Computed values

Calculations on Mg2TiSiO6 (R3) with LDA yield a hole mass (harmonic mean over directions) of 1.673 m_e, a shear modulus (Hill average) of 107.3 GPa, a Young's modulus (Hill average) of 271.6 GPa, an elastic constant C11 of 393.8 GPa and an elastic constant C12 of 161.2 GPa.
With PBEsol, we obtain for Al5BN5P (No. 156) (+1.6% axial strain in the [0001] direction) a hole mass (harmonic mean over directions) of 0.392 m_e.
With r2SCAN+D3(BJ), we obtain for Zr3Se2S4 (P-1) (+0.5% biaxial strain in the (001) plane) a hole mass (harmonic mean over directions) of 0.732 m_e, an energy relative to the unstrained cell of 0.517 meV/atom and a mean in-plane stress, positive in tension of 0.759 GPa.
With PBEsol, we obtain for CsF6RbSn (No. 156) (+2% (10-10) biaxial strain) (remark: doubtful) a hole mass (harmonic mean over directions) of 6.155 m_e.
With r2SCAN+rVV10, we obtain for Na3O4Sb (No. 218) a hole mass (harmonic mean over directions) of 3.083 m_e.
Calculations on ordered MoSe0.5S1.5 (No. 156) (+1.6% (0001) biaxial strain) with rev-vdW-DF2 yield a hole mass (harmonic mean over directions) of 0.775 m_e, an energy relative to the unstrained cell of 6.999 meV/atom and a mean in-plane stress, positive in tension of 3.893 GPa.
With RPBE, we obtain for ordered In0.25Ga0.75BO3 (No. 155) (remark: doubtful) a hole mass (harmonic mean over directions) of 3.703 m_e.
Calculations on Sn2HfS5Se (P3m1) with rev-vdW-DF2 yield a hole mass (harmonic mean over directions) of 0.551 m_e.
Calculations on GaIn2P3 (No. 44) (-0.75% axial strain in the [100] direction) with PBE+D3 yield a hole mass (harmonic mean over directions) of 0.135 m_e, an energy relative to the unstrained cell of 0.518 meV/atom and a uniaxial stress, positive in tension of -0.729 GPa.
With PBEsol, we obtain for ordered Hg0.125Zn0.875Te (No. 6) (+1.5% (010) biaxial strain) a hole mass (harmonic mean over directions) of 0.157 m_e, an energy relative to the unstrained cell of 3.484 meV/atom and a mean in-plane stress, positive in tension of 1.353 GPa.
Calculations on O5SnW (No. 6) with PBE (remark: doubtful) yield a hole mass (harmonic mean over directions) of 2.148 m_e.
Calculations on RbVCrO6 (Imma) with LDA yield a hole mass (harmonic mean over directions) of 0.863 m_e.
Calculations on Li2O6SiW (No. 83) with AM05 (remark: doubtful) yield a hole mass (harmonic mean over directions) of 2.305 m_e.
Calculations on Ba2ZrTiO6 (Fm-3m) with rev-vdW-DF2 yield a hole mass (harmonic mean over directions) of 1.152 m_e.
With GFN1-xTB (tight binding), we obtain for ordered MoS0.5Se1.5 (No. 187) (remark: doubtful: it relaxed to a cell whose proportions differ from the given one's by over 8%) a hole mass (harmonic mean over directions) of 1.500 m_e.
With RPBE, we obtain for Ga2Se3 (No. 178) a hole mass (harmonic mean over directions) of 0.612 m_e.
With r2SCAN, we obtain for Se4SnZr (No. 82) (+3% biaxial strain in (001), no Poisson relaxation) a hole mass (harmonic mean over directions) of 1.061 m_e, an energy relative to the unstrained cell of 3.328 meV/atom and a mean in-plane stress, positive in tension of 0.541 GPa.
Calculations on NaO3Ta (No. 148) with PBE (remark: doubtful) yield a hole mass (harmonic mean over directions) of 2.385 m_e.
Calculations on CCaN2 (No. 166) (+1% (0001) biaxial strain) with r2SCAN yield a hole mass (harmonic mean over directions) of 0.880 m_e, an energy relative to the unstrained cell of 1.015 meV/atom and a mean in-plane stress, positive in tension of 1.089 GPa.
Calculations on CrSbO4 (Cmcm) with SCAN (remark: not the ground state) yield a hole mass (harmonic mean over directions) of 1.887 m_e and a largest spin moment on one atom of 2.809 μB.
With PBE, we obtain for CaZnO2 (P-4m2) a hole mass (harmonic mean over directions) of 2.289 m_e, a shear modulus (Hill average) of 26.32 GPa, a Young's modulus (Hill average) of 72.31 GPa, an elastic constant C11 of 166.5 GPa and an elastic constant C12 of 67.39 GPa.
With r2SCAN, we obtain for AlInN3Sc (No. 44) a hole mass (harmonic mean over directions) of 0.548 m_e.
Calculations on AlLu2O6Sc (No. 146) with WC (remark: doubtful) yield a hole mass (harmonic mean over directions) of 1.176 m_e.
With LDA, we obtain for ordered PbCdS1.75Se0.25 (No. 8) (remark: doubtful) a hole mass (harmonic mean over directions) of 0.513 m_e.